When BaIr2 [Fd-3m] is calculated with r2SCAN meta-GGA, the net spin moment is 0.18 μB/atom.

We ran r2SCAN meta-GGA on Cs2GeICl3 [Pnma] and found that its net spin moment is 0.00 μB/atom.

When Ti10Ta5C12 [P31m, No. 157] is calculated with r2SCAN meta-GGA, the net spin moment is 0.00 μB/atom.

When Cu12Al4Ge3SiS20 [P1, No. 1] is calculated with r2SCAN meta-GGA, the net spin moment is 0.00 μB/atom.

We ran r2SCAN meta-GGA on BaLa2O2F4 [I4/mmm] and found that its net spin moment is 0.00 μB/atom.

We ran r2SCAN meta-GGA on MgNiRhAl5 [P31m, No. 157] and found that its net spin moment is 0.00 μB/atom.

When Ta2NbN4 [I4/mmm, No. 139] is calculated with r²SCAN+rVV10, the net spin moment is 0.00 μB/atom.

We ran r2SCAN meta-GGA on LiCa4Tl3 [R-3m, No. 166] and found that its net spin moment is 0.00 μB/atom.